Simulation summary

We ran r2SCAN on HSE06 geometries on a native Si interstitial in quartz (SiO2) in P3221 (charge +1, spin 1/2, about C1 symmetry, nucleus: O with 2 Si at 1.59 to 1.60 Å, part of the defect, 3.18 Å from the atom with the most spin) (remark: the state is in doubt) and found that its ¹⁷O quadrupolar coupling constant CQ is -4.63 MHz and its spin density integrated over the atom's Voronoi cell is 0.011 electrons.
We ran r2SCAN on HSE06 geometries on a Hf-site vacancy in ferroelectric orthorhombic HfO2 (charge -1, spin 1/2, about C1 symmetry, nucleus: O with 4 Hf at 2.14 to 2.29 Å, 2.48 Å from the atom with the most spin) (remark: the state is in doubt; the electron may be partly the host's own) and found that its ¹⁷O quadrupolar coupling constant CQ is -1.21 MHz and its spin density integrated over the atom's Voronoi cell is 0.028 electrons.